Simulation summary

Compound  Space group  System  Theory  Remark  Result
reaction Ni(Me-amd)2* → Ni(Me-amd)* + Me-amd* on Ni/Si-terminated NiSi(111)  -  Me-amd: N,N'-dimethylacetamidinate  RPBE//rev-vdW-DF2  -  ETS − EIS, with the adsorbed reactant as initial state 0.15 eV; Ea,app (from the gas-phase reactant) -2.20 eV
diffusion of the interstitial H along the Σ5 (001) twist grain boundary in diamond-cubic Si  -  charge 0  DFT-r2SCAN  not checked against measurements; a lower path may exist  Em along [310] 0.78 eV; lowest activation energy for migration along the boundary minus that in the bulk 0.39 eV; migration barrier in the easiest direction minus the bulk's, plus the segregation energy -0.31 eV
N_O in amorphous In-Zn oxide (In:Zn = 1:1)  -  O site, d(O–Zn) = 1.92, 1.96, 2.04 Å and d(O–In) = 2.21 Å in the defect-free cell  HISS  a learned potential made the glass; not checked against measurements, and a related check on crystals missed; one site in one model; includes a lasting rearrangement of the glass  (1+/1-) charge transition level below the CBM 0.44 eV; (1+/1-) charge transition level above the VBM 2.40 eV
bond scission in SiHI3* yielding SiHI2* + I* on hexagonal MoSi2(10-11) terminated by Si atoms  -  -  harmonic transition-state theory on RPBE//rev-vdW-DF2  the saddle is mainly another motion than the bond's breaking; further bonds break past the saddle; the reactant is unbound in this method, so this means little  log₁₀ of the forward rate constant kf (s⁻¹) at 200 °C 9.4; log₁₀ of the forward rate constant kf (s⁻¹) at 300 °C 10.0; log₁₀ of the forward rate constant kf (s⁻¹) at 400 °C 10.4
a-SiO2 with an OH site density of 4.1 sites/nm²  -  reaction O-H* + Ru(PhEt)(Et-chd) → O-Ru(PhEt)(Et-chd·H)* (Ru(PhEt)(Et-chd) = (1-ethyl-1,4-cyclohexadiene)(ethylbenzene)ruthenium), 1.45 nm² of surface per supercell  ωB97M-V//r2SCAN+rVV10  r2SCAN+rVV10 missed its lab check on barriers; a higher saddle may lie on the way; a lower path may exist; an approximate top, which may be no true saddle; one patch of a glass that a learned potential made; the slab has a lower form  ΔE‡ relative to the separated reactants -0.93 eV
isolated system of one neutral calcium atom and one neutral arsenic atom  -  lowest-energy state found, classical scattering from the repulsive branch, as a function of c.m. collision energy  scalar-relativistic LDA  not checked against measurements  MTCS at 100 eV 3.85 Å²; MTCS at 300 eV 2.28 Å²; MTCS at 1000 eV 1.12 Å²; MTCS at 3000 eV 0.555 Å²
beta-silicon nitride  -  germanium-vacancy pair (Ge_Si–Va_N), 3-coordinate N site, mean N–Si bond length 1.74 Å, spin-only moments 1 μB (charge -2) and 0 μB (charge -3), charge -2 in a higher-lying local minimum  DFT-HSE06  it has rearranged away from the named sites; such values missed their lab check  emission linewidth at 0 K for hole capture by the -3 charge state 0.53 eV
amorphous InGaZnO4 of low density (4.75 g/cm³)  -  Zn atom (bonded to 4 O; 3.87 Å from the defect) at an O vacancy holding one H (charge -1; as H on metal; the missing O was bonded to 2 In and 1 Ga; nearest metals Ga at 1.8 Å, In at 2.2 Å, Zn at 2.7 Å, Ga at 3.0 Å and In at 3.2 Å)  LAK on r2SCAN geometries  such values missed their lab check; a learned potential made the glass; it may ionize in a larger cell; metals trap two of the electrons, and in HSE06 such forms are almost never as stable as charge +1  C_Q (e²qQ/h) of ⁶⁷Zn 16.6 MHz
Si0.25Ge0.75(001)-2×1:H (termination intact outside the reaction site)  -  band of the rock of GeH3 bonded to Si (mixed with the motion of the slab's own bonds; 4 modes per cell) at the reacting site after the step Ge2H6(g) → GeH3* + GeH3* (at the two atoms of one dimer (bare Si and bare Si)), computational cell 2.5 nm² in area  r2SCAN+rVV10  the product may have lower forms  share of the assigned vibration in the band 66 %
gas-phase reaction Nb(NMe2)5 + H2 → NbH(NMe2)4 + HNMe2  -  -  transition-state theory on ωB97M(2)//PBE0-D3(BJ)  not checked against measurements  log10(k′/s⁻¹), with k′ the pseudo-first-order rate constant at 100 Pa co-reactant and 200 °C -6.3; log10(k′/s⁻¹), with k′ the pseudo-first-order rate constant at 100 Pa co-reactant and 300 °C -4.5; log10(k′/s⁻¹), with k′ the pseudo-first-order rate constant at 100 Pa co-reactant and 400 °C -3.3
tetragonal (P42/nmc) ZrO2 with Y on 6.25% of the cation sites, Sc on 6.25% of the cation sites and compensating vacancies on 3.12% of the O sites  -  stress-free, one quasi-random Zr28Y2Sc2O62 cell  DFT (LDA)  the same calculation in r2SCAN+rVV10 missed its lab check  mean strain-clamped static permittivity, electronic plus ionic 33.3; smallest principal component of the clamped static dielectric tensor 26.2; median principal value of the static relative permittivity tensor, constant strain 32.8; largest principal static dielectric constant at fixed strain 40.9
freestanding (110)-oriented tetragonal Hf0.5Zr0.5O2 (P42/nmc) thin film with a thickness of 6 cation layers  -  indexed using lattice parameters 3.6, 3.6 and 5.2 Å, alternating planes of hafnium and zirconium, uptake of 1 H2O per 26 Å² cell on each face  LDA on r2SCAN+rVV10 geometries  not checked against measurements; it may have no barrier to the lower form; sensitive to the arrangement of H; only metastable  vacuum-level difference ΔE_vac between the two sides (absolute value) 0.02 eV
SiC adsorbed on the Al/Co-terminated CoAl(110) surface  -  -  RPBE//rev-vdW-DF2  the same calculation in rev-vdW-DF2 missed its lab check  formation energy (gas-phase references: CH4, SiH4, H2) 2.07 eV
monolayer ZrSe2 on monolayer GaSe (parallel, AbbA BcA stacking)  -  stacking order: bottom → top, anions: uppercase, in-plane lattices: strained to match  DFT (LDA)  not checked against measurements  VBM energy with the top-side vacuum level set to zero -5.689 eV; CBM vs. vacuum (top surface) -5.458 eV
Σ65 (970)[001] symmetric tilt grain boundary in bcc Ta  -  -  DFT-r2SCAN  may depend on the cell's size  site-to-nucleus distance of the largest interstitial site 2.06 Å
substitutional F at the Ti site 3.1 Å below the Si/Ti-terminated TiSi(210) surface  -  axes b < c < a, F relaxes off the site  BEEF-vdW on rescaled rev-vdW-DF2 geometries  the same calculation in rev-vdW-DF2 missed its lab check on pure metals  E_f(F_Ti) vs. HF(g) − 0.5 H2(g) and solid Ti 3.51 eV; E_seg (vs. equivalent site 5.1 Å deep, negative when this site is preferred) -0.61 eV
gas-phase dissociation Hf(NMe2)(OH)⁻ → Hf(NMe2) + OH⁻  -  -  ωB97M-V//ωB97X-D3(BJ)  not checked against measurements  dissociation energy at 0 K 3.96 eV
gaseous TaI  -  name: tantalum monoiodide  B2GP-PLYP-D3(BJ)//ωB97X-D3(BJ)  not checked against measurements; includes a large, rough spin-orbit shift; probably a little low, as the bonds to iodine come out too short  VDE (anion) 1.86 eV
gaseous RuCl  -  name: ruthenium monochloride  r2SCAN-D4//ωB97X-D3(BJ)  not checked against measurements; includes a large, rough spin-orbit shift; not a one-electron transition, so may not be a spectrum's first strong band  electron affinity (vertical) 1.46 eV; VDE (anion) 1.61 eV
an adlayer of atomic N on Mo/N-terminated β-Mo2N(001)  -  1.08 nm² cell  r2SCAN+rVV10//rev-vdW-DF2  not checked against measurements  average formation energy per adsorbate at a coverage of 0.9 nm⁻², relative to gas-phase N2 -1.31 eV; average formation energy per adsorbate at a coverage of 5.6 nm⁻², relative to gas-phase N2 -1.52 eV; average formation energy per adsorbate at a coverage of 11.1 nm⁻², relative to gas-phase N2 -0.99 eV; average formation energy per adsorbate at a coverage of 12.0 nm⁻², relative to gas-phase N2 -0.87 eV; average formation energy per adsorbate at a coverage of 13.0 nm⁻², relative to gas-phase N2 -0.77 eV; average formation energy per adsorbate at a coverage of 14.8 nm⁻², relative to gas-phase N2 -0.58 eV
nitrided SiO2 layer on (110)-oriented Si  -  O atom (bonded to 2 Si at 1.62 to 1.66 Å with an angle of 145°; 3.4 Å from the defect's centre; 0.5 Å into the amorphous SiO2 from the interface) at a Si dangling bond (backed by three Si, a centre of the Pb family) (charge 0; spin moment 1 μB; 1.0 Å into the Si from the interface) in a stack  r2SCAN ΔSCF on HSE06 geometries  atoms' shifts narrowly missed their lab check; one small model of the interface; the mean of any spin-split line  O 1s CLS vs. mean BE inside defect-free a-SiO2 -0.67 eV
zinc-blende ZnS  F-43m  Cl on S's site, in its lowest form at each charge  DFT-HSE06  not checked against measurements  triply degenerate eigenvalue of the elastic dipole tensor (q = +1, EF = Ev, > 0 for dilatation of the crystal) 4.1 eV
tungsten (W)  Im-3m, No. 229  silver–vacancy pair (Ag_W–Va_W), at the energy minimum of the migration path  RPBE  the same calculation in PBEsol missed its lab check  algebraically smallest eigenvalue of Pij, the elastic dipole tensor (positive if the crystal expands) -11.5 eV; intermediate eigenvalue of the elastic dipole tensor (positive for lattice expansion) -6.7 eV; maximum eigenvalue of the elastic dipole tensor Pij (positive = expansive) -6.7 eV
HNO3(aq) ⇌ H⁺(aq) + NO3⁻(aq)  -  ligand, in any protonation state: nitrate  ωB97M-V/SMD//B3LYP-D4 with 12 explicit outer waters  the method's mean absolute error on like measurements is 1.1 log units; a structure keeps a stray imaginary mode; a species often fell apart among outer waters  pK_a at 25 °C -3.4; standard Gibbs free energy of reaction at 25 °C -19.5 kJ/mol